First-principles data

the gas-phase DEA reaction In(O)H + e⁻ → InH + O⁻ was studied in PBE0-D3(BJ)//ωB97X-D3(BJ) (remark: not checked against measurements), where its thermochemical reaction threshold ΔE(0 K) equals 1.88 eV.
Within r2SCAN, wurtzite Al0.83Sc0.17N with In on 8.33% of the cation sites (stress-free, one quasi-random Al36Sc8In4N48 cell) (remark: the same calculation in r2SCAN+rVV10 missed its lab check) is found to have a kt2 (electromechanical coupling) of 10.1 %.
an isolated pair of neutral H and Al atoms (lowest electronic state found, positive if the Al end is positive) was studied in scalar-relativistic r2SCAN, where its μ(R = 1.2 Å) equals -1.52 D and its μ(R = 1.3 Å) equals -1.23 D.
Within harmonic transition-state theory on RPBE//rev-vdW-DF2, the reaction Ir(acac)3* → Ir(CH3C(O)CC(CH3)O)(acac)2* + H* on Ir(111) precovered with 7.4 Si per nm² (1.61 nm² cell, acac: acetylacetonate) (remark: may be too fast, as any rise to the separated fragments isn't counted) is found to have a log10(k$_1$/s⁻¹), forward step, T = 200 °C of 5.8, a log10(k$_1$/s⁻¹), forward step, T = 300 °C of 7.1, a log10(k$_1$/s⁻¹), forward step, T = 400 °C of 8.1 and a log10 of the probability of reaction per surface impingement from the gas at 300 °C of -12.6.
Within r2SCAN+rVV10, the reaction Mo(CO)6 → Mo(CO)5* + CO at a full inhibitor layer of acetic acid (bound by AcOH + NH2* → C2H3O2* + NH3; 4.3 per nm²) on amorphous Si$_3$N$_4$ with 4.3×10¹⁴ cm⁻² NH$_2$ and 4.3×10¹⁴ cm⁻² NH (in-plane cell area 1.16 nm²) (remark: not checked against measurements; its edge-sharing tetrahedra may be unusually reactive; one patch of a glass that a learned potential made; the slab has a lower form) is found to have a ΔE$_{TS}$ (vs. separated reactants) of 1.31 eV, a surface reaction barrier starting from the adsorbed state of 1.93 eV, an increase in TS energy caused by the inhibitor, relative to the uninhibited surface, each at its best site of 0.77 eV, a reaction energy from the separated reactants to the adsorbed products of 0.68 eV and an energy of the separated products relative to the separated reactants of 0.84 eV.
Within r2SCAN+rVV10, the etch step *NH + HCl(g) → Cl (on 1 Ga) + *NH-H (HCl splitting its H-Cl bond) on GaN(10$\bar{1}$0) with coadsorbed NH$_2$ (one on each surface Ga) and H (one on each surface N) (A$_{cell}$ = 0.99 nm²) (remark: the saddle covers only a later part of the step; charges from the smooth valence density) is found to have a summed Bader partial charge of the atoms supplied by the gas (transition state) of -0.29 e.
Within r2SCAN+rVV10, the etch step (*O)3Si(CH3) + H2O(g) → (*O)2Si(CH3)(OH) + *OH (H2O breaking the Si-O back bond) on α-cristobalite SiO2(101) with 4.9 single silanols per nm² (1.63 nm² cell) (remark: this method missed its lab check on barriers) is found to have an E$_{act}$ (adsorbed reactants → TS) of 1.99 eV, a transition state energy E$_{TS}$ referenced to the free reactants of 1.37 eV and an E$_a$,rev of 1.48 eV.
breakdown of CHNH$_2$ already adsorbed on Ni/Si-terminated NiSi(111) into NH$_2$* and CH* was studied in r2SCAN+rVV10//rev-vdW-DF2 (remark: not checked against measurements), where its reaction energy with each species adsorbed separately equals -0.59 eV.
*SiCl$_2$I → *SiClI + *Cl on C54-TiSi$_2$(111) (Si-terminated) was studied in harmonic transition-state theory on optB88-vdW//rev-vdW-DF2 (remark: the same calculation in rev-vdW-DF2 missed its lab check on barriers), where its log10(k$_1$/s⁻¹), forward step, T = 200 °C equals 10.1, its log10(k$_1$/s⁻¹), forward step, T = 300 °C equals 10.5, its log10(k$_1$/s⁻¹), forward step, T = 400 °C equals 10.8 and its log10 of the reverse rate constant in s⁻¹ at 300 °C, per site at unit coverages equals 11.4.
The reaction O-H* + BCl3 → O-BCl2* + HCl (first ligand exchange) on Ge(100)-(2×1) with each dimer carrying OH on one atom and H on the other, OH always on the same side of the row (in-plane supercell area 1.28 nm²) was studied in RPBE//r2SCAN+rVV10 (remark: not checked against measurements), where its E$_{ads}$ of the unreacted molecule (negative = bound) equals -0.25 eV, its overall reaction energy, from separated reactants to separated products equals -0.26 eV, its product-complex energy relative to the separated reactants (products adsorbed, not yet desorbed) equals 0.08 eV and its desorption energy of the gaseous product equals -0.34 eV.
Within rev-vdW-DF2//r2SCAN+rVV10, the reaction RuCpEt(CO)2 → Ru(C5H5)Et(CO)* + CO* (RuCpEt(CO)2 = dicarbonyl(cyclopentadienyl)(ethyl)ruthenium) on bare Mo(110) (1.12 nm² cell) (remark: r2SCAN+rVV10 missed its lab check on barriers) is found to have a surface reaction barrier starting from the adsorbed state of 0.15 eV and a ΔE$_{TS}$ (vs. separated reactants) of -3.71 eV.
Within B2GP-PLYP-D3(BJ)//ωB97X-D3(BJ), the F-loss channel forming ReF$_5$⁻ in DEA to gaseous ReF$_6$ (remark: not checked against measurements) is found to have a thermochemical reaction threshold ΔE(0 K) of 0.69 eV.
The reaction Si-CH3 + H2O → Si-OH + CH4 of one molecule with one Si-CH3 bond in organosilicate glass (SiCOH) with CH3/Si = 2/3 (Si$_{27}$C$_{18}$O$_{45}$H$_{54}$ model) (in the TS for one 1.83 Å bond picked for low TS energy, with 3 O and 1 C on the attacked Si and 3 H and 1 Si on the leaving C, whose other bonds make 110°, 111° and 113° with the reacting bond) was studied in r2SCAN+rVV10 (remark: the glass is a bond-switching model), where its imaginary normal-mode frequency with the remainder of the glass matrix immobilized equals 1148 1/cm, its Si–C distance for the scissile bond (attacked to departing atom) equals 2.15 Å, its distance between the attacked Si and the O of the molecule equals 1.81 Å, its distance between the O of the molecule and the transferred H equals 1.24 Å and its C(leaving)–H(transferred) distance equals 1.36 Å.
Within rev-vdW-DF2, the band of the C-C stretch of CH bonded to two C and Ru (mixed with the skeletal bend at Ru bonded to five C and three Si; the lower in wavenumber of 2 such; one mode per cell) at the reacting site after the step Si-H* + RuCp2 → Si-Ru(C5H5)* + CpH on H-terminated Si(100)-(2×1) (one H per dimer atom) (1.2 nm² per periodic cell) (remark: the product may have lower forms) is found to have a ⟨d⟩ of the stretching bonds of 1.436 Å.
Within PBEsol on rescaled r2SCAN geometries, an isolated 1.18 nm thick (111) slab of ScAl$_3$ (Pm$\bar{3}$m) (5 layers of atoms, upper face decorated with ordered nitrogen adatoms (3.5 nm⁻²), J ∥ [1$\bar{2}$1], T = 300 K) (remark: not checked against measurements) is found to have a ballistic conductance per unit width for a Fermi level shift of -0.2 eV of 5.51 G₀/nm, a ballistic conductance per unit width for a Fermi level shift of -0.1 eV of 5.46 G₀/nm, a ballistic conductance per unit width for a Fermi level shift of +0.1 eV of 4.31 G₀/nm and a ballistic conductance per unit width for a Fermi level shift of +0.2 eV of 4.73 G₀/nm.
a MgO/BeO superlattice (rock salt, (001) orientation) (alternating 2 and 2 cation layers, stress-free, space group P4/nmm) was studied in PBEsol (remark: not checked against measurements; the rock-salt cell is probably only metastable; the structure is a saddle, not a minimum; a negative frequency is imaginary), where its lowest zone-center optical phonon frequency of the 16-atom cell without LO-TO splitting equals -440 1/cm and its maximum optical phonon frequency at Γ (16-atom cell, LO–TO splitting neglected) equals 910 1/cm.
the gas-phase reaction As(iBu)Cl2 → AsCl2 + iBu was studied in ωB97M-V//PBE0-D3(BJ), where its bond-breaking enthalpy at 298 K equals 256.7 kJ/mol, its reaction Gibbs free energy at 298 K and 1 bar equals 200 kJ/mol, its reaction Gibbs free energy at 500 K and 1 bar equals 159 kJ/mol and its reaction Gibbs free energy at 700 K and 1 bar equals 119 kJ/mol.
Within HSE06, Ge on C's site in 3C-SiC (F-43m) (neutral) is found to have an isotropic on-site force constant of Ge of 27.5 eV/Å².
Within r2SCAN-D4//ωB97X-D3(BJ), an intermediate structure in the gas-phase conversion of RhCl(PF3) and SiH2Cl2 into RhH(SiHCl2)Cl(PF3) by oxidative addition (2S + 1 = 3, old and new bonds coexisting) (remark: not checked against measurements) is found to have an enthalpy change from the free reactants at 298 K of -73.4 kJ/mol.
Within transition-state theory on rev-vdW-DF2//r2SCAN+rVV10, the reaction Ru(chd)(CO)3 → C9H7O3Ru* + H* (by C-H scission; Ru(chd)(CO)3 = tricarbonyl(1,3-cyclohexadiene)ruthenium) at a full inhibitor layer of trimethoxy(propyl)silane (bound by Si(nPr)(OMe)3 → SiC6H15O3* + ½ H2; 1.9 per nm²) on clean Ru(0001) (cell footprint 1.57 nm², gas pressure set to 10 Pa) (remark: not checked against measurements; an unconfirmed saddle; the inhibitors move aside, over an unknown barrier; with estimated vibrations) is found to have a log10 of the surface reaction rate constant relative to the adsorbed state, k in s⁻¹, T = 250 °C of -4.6.
Within ωB97M-V//ωB97X-D3(BJ), the gas-phase DEA pathway of Co(CO)$_2$(NO) with Co(CO)$_2$⁻ as the ionic fragment and NO as the neutral fragment (remark: not checked against measurements; spin-contaminated; a ground state's spin is unsure) is found to have a thermochemical reaction threshold ΔE(0 K) of 0.82 eV.
the reaction Ta(N(CH3)2)2* → Ta(N(CH3)2)* + N(CH3)2* on Si-terminated TaSi2(10-12) was studied in rev-vdW-DF2 (remark: this method missed its lab check), where its energy barrier for the surface reaction from the adsorbed initial state equals 0.60 eV.
Within a collision-limit estimate on r2SCAN-D4//PBE0-D3(BJ), the gas-phase reaction MgI2 → MgI + I (remark: not checked against measurements) is found to have an upper-limit estimate of log10(k$_∞$ / s⁻¹) at T = 200 °C of -18.7, an upper-limit estimate of log10(k$_∞$ / s⁻¹) at T = 300 °C of -12.6 and an upper-limit estimate of log10(k$_∞$ / s⁻¹) at T = 400 °C of -8.3.
Within r2SCAN-D4//ωB97X-D3(BJ), the gas-phase dissociative electron attachment e⁻ + Ir(C5Me5)(CO)2 → Ir(CO)2⁻ + C5Me5 (remark: not checked against measurements) is found to have a thermochemical reaction threshold ΔE(0 K) of 1.82 eV.
Within r2SCAN, a Zn atom (bonded to 5 O; 3.87 Å from the defect) at an O vacancy (charge +2; the missing O was bonded to 1 In, 1 Ga and 1 Zn; nearest metals Zn at 1.7 Å, Ga at 2.0 Å, In at 2.3 Å, Ga at 2.6 Å and Ga at 2.8 Å) in amorphous In-Ga-Zn-O (In:Ga:Zn = 1:3:2) (remark: not checked against measurements; a learned potential made the glass; without the cell's charged background, about 0.2 eV higher per unit of positive charge; with the core hole its sign may differ) is found to have a Zn 1s XPS binding energy shift (initial-state approximation) referenced to the mean of all Zn sites in the defect-free film of 0.24 eV and a Zn 1s binding energy shift in the initial-state approximation, relative to the same atom without the defect of 0.10 eV.
The ligand transfer F* + SiCl4 → Cl* + SiFCl3, which hands Cl to a top Al atom (originally bonded to 3 O and 3 F; already with 1 Cl in place of as many F) on fluorine-passivated α-Al$_2$O$_3$(0001) with 15.3 fluorine atoms per nm² (1.37 nm² slab cell) was studied in transition-state theory on HSE06-D3(BJ)//r2SCAN+rVV10 (remark: r2SCAN+rVV10 missed its lab check on barriers; a higher saddle may lie on the way; a surface atom is also pulled from its site), where its log10(rate/s⁻¹) per free site, from the gas at 1 Torr and 150 °C equals -27.3, its log10(rate/s⁻¹) per free site, from the gas at 1 Torr and 250 °C equals -21.6, its log10(rate/s⁻¹) per free site, from the gas at 1 Torr and 350 °C equals -17.7, its base-10 logarithm of the forward rate constant in s⁻¹ at 150 °C, with the adsorbed state as the initial state equals -21.1, its base-10 logarithm of the forward rate constant in s⁻¹ at 250 °C, with the adsorbed state as the initial state equals -14.6 and its base-10 logarithm of the forward rate constant in s⁻¹ at 350 °C, with the adsorbed state as the initial state equals -10.2.
An O atom (bonded to 1 In and 2 Ga; to 1 In, 1 Ga and 2 Zn without the defect; 2.53 Å from the defect) at interstitial H (charge -1; as a hydroxyl; nearest metals Ga at 2.4 Å, In at 2.4 Å, Zn at 2.4 Å, In at 2.7 Å and Ga at 3.4 Å) in amorphous InGaZnO4 (cooled at 3 K/ps) was studied in r2SCAN (remark: such values missed their lab check; a learned potential made the glass; metals trap two of the electrons, and in HSE06 such forms are almost never as stable as charge +1; includes a lasting rearrangement of the glass), where its electric quadrupole coupling constant C_Q of the O-17 nucleus equals 5.25 MHz and its EFG asymmetry parameter η equals 0.52.
the reaction CH3C* → CH3* + C* on Al/Ni-terminated NiAl(110) was studied in harmonic transition-state theory on rev-vdW-DF2 (remark: this method missed its lab check on barriers), where its log10(k$_1$/s⁻¹), forward step, T = 200 °C equals -1.8, its log10(k$_1$/s⁻¹), forward step, T = 300 °C equals 0.8, its log10(k$_1$/s⁻¹), forward step, T = 400 °C equals 2.7 and its log10 of the reverse rate constant in s⁻¹ at 300 °C, per site at unit coverages equals 6.8.
Within r2SCAN+rVV10, one CO2 molecule in B/P co-doped amorphous silica (3 B and 2 P per 14 Si, Si$_{28}$B$_6$P$_4$O$_{75}$ supercell) (at the bottleneck of one simulation cell, in a ring of 8 Si, 1 B, 2 P and 11 O atoms, centered 1.85 Å from the nearest atom of the unperturbed glass, shortest contact C–O 2.52 Å) (remark: not checked against measurements; the glass is a bond-switching model) is found to have an overall permeation barrier along the optimal minimum-energy path (MEP) through the glass, referenced to the isolated gas species of 0.31 eV, a migration energy E$_m$ (deepest site to the peak of the lowest-barrier path across the glass) of 0.72 eV and a ZPE correction to the activation energy of permeation of 0.04 eV.
Within HSE06 (relaxed in HSE06), nitrogen substituting for oxygen in amorphous indium gallium zinc oxide (In:Ga:Zn = 1:1:4) (3-fold O site, pre-defect distances 1.90/1.91 Å to Zn and 2.07 Å to In) (remark: a learned potential made the glass; not checked against measurements, and a related check on crystals missed; one site in one model; may include the glass's own relaxation; includes a lasting rearrangement of the glass) is found to have a (+/0) defect level below the bottom of the conduction band of 1.25 eV, a (+/-) defect level above the top of the valence band of 1.46 eV and a (+/0) defect level above the top of the valence band of 1.21 eV.
Within r2SCAN + harmonic transition-state theory, threefold-coordinated Si atom bonded to two N and one O, close to the Si$_4$O$_5$N$_2$/Si(001) interface (1.9 Å into the amorphous Si4O5N2 from interface 1, total charge 0, reaction: Si• + NH3 → Si-NH2 + H) (remark: one path at one site in one model; the bonds that change differ from those named; the released atom ends up bonded, not free; only H's modes are counted; no tunnelling; not checked against measurements) is found to have a ratio of reverse rate constants for H and D, k$_r$(H)/k$_r$(D), at 125 °C of 2.4 and a ratio of reverse rate constants for H and D, k$_r$(H)/k$_r$(D), at 400 °C of 1.8.
Within optB86b-vdW on r2SCAN geometries, a Ru$_\text{Mo}$ center in MoSi$_2$ (I4/mmm) (element-rich limits at μ$_i$ = μ$_i$(pure element) or where a vacancy formation energy reaches zero, other compounds neglected) (remark: not checked against measurements; may not be converged with the cell's size) is found to have a heat of solution of bulk ruthenium at the Mo-rich limit of 0.56 eV and a heat of solution of bulk ruthenium at the Si-rich limit of -0.81 eV.